When Na2Hg3PbBi4 [P4/mmm] is calculated with r²SCAN+rVV10, the width of the photon-energy interval showing hyperbolic behaviour is 0.00 eV, the C* is 3, the L* is 93, the color coordinate a* is 0.00, the b* color value (+ yellow, − blue) is 3 and the minimum plasma frequency over polarization directions is 4.82 eV. We ran r²SCAN+U on wolframite-type NiMoO$_{4}$ and found that its cell volume per atom is 10.6 Å³/atom. When TlPb$_{3}$Se$_{3}$S [Pm$\bar{3}$m, no. 221] is calculated with anisotropic Eliashberg theory in PBEsol, the anisotropic Eliashberg T$_{c}$ is 5.7 K. We ran DFT (r2SCAN) on KNa$_{2}$Cu$_{3}$Bi$_{2}$ [R$\bar{3}$m, no. 166] and found that its calculated E$_{g}$^dir is 0.57 eV.